Within optB88-vdW//rev-vdW-DF2, H2O adsorbed on Al/Co-terminated CoAl(110) (remark: the same calculation in rev-vdW-DF2 missed its lab check) is found to have an adsorption energy (negative if bound) of -0.47 eV.

Within HSE06 on r2SCAN geometries, an H atom (of a hydroxyl; nearest O at 0.969 and 2.54 Å; its O has Ga at 1.99 Å (which has 4 O), Zn at 2.03 Å (4 O), Zn at 2.15 Å (4 O)) at interstitial H (charge +1; as a hydroxyl; nearest metals Ga at 2.4 Å, Zn at 2.4 Å, Zn at 2.6 Å, Ga at 3.2 Å and Zn at 3.4 Å) in amorphous mixed oxide of indium, gallium and zinc in the atomic proportions 1:3:6 (remark: such values missed their lab check, which had only other elements; a learned potential made the glass) is found to have a quadrupole coupling C_Q of ²H of 0.295 MHz and a field-gradient asymmetry η of 0.03.

SnCl4 adsorbed on methylated a-SiO2 (SiOCH model) with 2.8 Si-CH3 and 1.4 OH per nm² (1.45 nm² supercell, gas pressure 10 Pa) was studied in transition-state theory on HSE06-D3(BJ)//r2SCAN+rVV10 (remark: not checked against measurements; one patch of a glass that a learned potential made; the slab may have a lower form), where its log10 of the equilibrium fractional coverage by the intact molecule, ignoring reactions (250 °C) equals -7.3.

Pt substituting for Ti at the (001) stacking fault in titanium silicide (TiSi2) (space group Fddd, #70) (1/4[110] shift, indexed in the cell with c > a > b) was studied in RPBE on r2SCAN geometries (remark: not checked against measurements), where its segregation energy (on the site nearest the fault plane, negative if bound) equals -0.248 eV.

An O atom (bonded to 1 In, 2 Ga and 1 Zn; to 2 Ga and 1 Zn without the defect; 3.72 Å from the defect) at an O vacancy (charge +2; the missing O was bonded to 2 In, 1 Ga and 1 Zn; nearest metals Ga at 2.1 Å, In at 2.2 Å, In at 2.7 Å, Zn at 2.9 Å and Ga at 3.1 Å) in low-density a-InGaZnO4 (ρ = 4.75 g/cm³) was studied in DFT (r2SCAN) (remark: not checked against measurements; a learned potential made the glass; includes a lasting rearrangement of the glass; without the cell's charged background, about 0.2 eV higher per unit of positive charge; with the core hole its sign may differ), where its initial-state O 1s binding-energy shift (relative to its element's mean in the defect-free film) equals 0.41 eV and its initial-state O 1s binding-energy shift (relative to the same atom without the defect) equals -0.10 eV.

Within HSE06 (relaxed in HSE06), N on O's site in amorphous In-Ga-Zn oxide (In:Ga:Zn = 1:1:2) (at an O site originally bonded to Zn at 1.93 Å, Zn at 2.01 Å, In at 2.08 Å, Zn at 2.11 Å) (remark: a learned potential made the glass; not checked against measurements, and a related check on crystals missed; one site in one model) is found to have a transition level below conduction band (+1/0) of 0.77 eV, a transition level below conduction band (0/-1) of 0.64 eV, a transition level above valence band (+1/-1) of 1.85 eV, a transition level above valence band (+1/0) of 1.78 eV and a transition level above valence band (0/-1) of 1.92 eV.

Within DFT (r2SCAN), the Σ51 (117)[1-10] symmetric tilt grain boundary in fcc Ir (remark: not checked against measurements) is found to have a work of separation of 4.74 J/m².

Within scalar-relativistic r2SCAN, a free pair of neutral zinc and tantalum atoms (lowest electronic state found, unrestricted calculation) is found to have an expectation value of S² (1.4 Å apart) of 8.76, an expectation value of S² (1.5 Å apart) of 8.76, an expectation value of S² (1.6 Å apart) of 8.76, an expectation value of S² (1.8 Å apart) of 8.76, an expectation value of S² (2 Å apart) of 8.76 and an expectation value of S² (2.2 Å apart) of 8.76.

Within ωB97X-D3(BJ), the gas-phase ligand exchange AlH(CH3)2 + Zn(C2H5)2 → AlH(C2H5)(CH3) + Zn(C2H5)(CH3) is found to have a Al-C distance (reacting bond in the first reactant) of 1.95 Å, a Al-C Mayer bond order (reacting bond in the first reactant) of 1.06, a Hirshfeld charge on the Al in the first reactant of 0.55 e, a Zn-C distance (reacting bond in the second reactant) of 1.96 Å, a Zn-C Mayer bond order (reacting bond in the second reactant) of 0.97 and a Hirshfeld charge on the Zn in the second reactant of 0.48 e.

Within rev-vdW-DF2, (3-aminopropyl)triethoxysilane adsorbed on Ru(0001), with a full layer of H in fcc hollows (molecular adsorbate, areal density 0.63 nm⁻²) (remark: not checked against measurements; at best metastable, as a reacted form is lower in r2SCAN+rVV10) is found to have an adsorption energy (negative if bound) of -1.15 eV.

Within PBEsol on r2SCAN+rVV10 geometries, B_Ga complexed with Sc_Ga at the (10-10) wall between 180° domains in wurtzite-structured GaN (IDB*-type inversion domain wall (zigzag), defect in the 0 charge state at (0.333, 0.667, 0) and (-0.333, 0.333, -0.5) of the non-polar reference cell, areal defect density 1/99 Å⁻², flat-wall migration) (remark: not checked against measurements) is found to have a highest overall climb for the wall to pass the defect (easier direction) of 3.505 eV, a highest overall climb for the wall to pass the defect (harder direction) of 3.576 eV and a barrier for the same area of wall without the defect of 3.305 eV.

A Cu_Hf center in monoclinic HfO2 (space group P21/c, #14) (defect charge of -3) was studied in DFT (r2SCAN), where its Bader charge of O (mean over 3 atoms 3.1 Å from the defect's centre) equals -1.31 e, its Bader charge of Hf (one atom 3.3 Å from the defect's centre) equals 2.64 e, its Bader charge of Hf (one atom 3.4 Å from the defect's centre) equals 2.63 e, its Bader charge of Hf (mean over 3 atoms 3.5 Å from the defect's centre) equals 2.64 e and its Bader charge of Hf (one atom 4.0 Å from the defect's centre) equals 2.62 e.

The reaction Al-O + H2O → Al-OH + H-O of one molecule with one Al-O bond in Al2SiO5 in the amorphous state (one bond selected for low TS and product energies, r = 1.7 Å, CN(attacked Al) = 4 O, CN(leaving O) = 2 Al, angle at the leaving atom 126°) was studied in r2SCAN+rVV10 (remark: not checked against measurements; a learned potential made the glass; other bonds change too; the search is unsure in glasses with a metal), where its energy of the molecule beside the bond before it reacts (relative to the free gas and the empty glass) equals -1.25 eV.

Within RPBE//rev-vdW-DF2, splitting of chemisorbed Al(CH3)2Cl2 into adsorbed Al(CH3)2Cl and a chlorine adatom on Al-terminated θ-CuAl2(001) (remark: this method puts whole depositions too far uphill) is found to have a reaction energy (each species adsorbed separately) of -0.15 eV.

Within DFT (LDA), perovskite SrHfO3 with 1 Y for Hf and 1 Ta for Hf in 8 formula units (lowest arrangement found, stress-free, space group P-1, pseudocubic axes a ≤ b ≤ c) (remark: the same calculation in r2SCAN+rVV10 missed its lab check) is found to have a soft-mode frequency along a of 128 cm-1, a soft-mode frequency along b of 191 cm-1, a soft-mode frequency along c of 210 cm-1, a soft-mode share of the ionic permittivity along a of 0.17, a soft-mode share of the ionic permittivity along b of 0.14 and a soft-mode share of the ionic permittivity along c of 0.19.

The etch step (*Si)3SiH + HF(g) → (*Si)2SiHF + *SiH (HF breaking the Si-Si back bond) on Si(111) capped by a monolayer of H, one on each topmost Si (1.15 nm² surface cell) was studied in r2SCAN+rVV10 (remark: this method missed its lab check on barriers), where its activation barrier (from the adsorbed state) equals 1.81 eV, its transition-state energy (relative to the separated reactants) equals 1.67 eV and its reverse barrier equals 1.99 eV.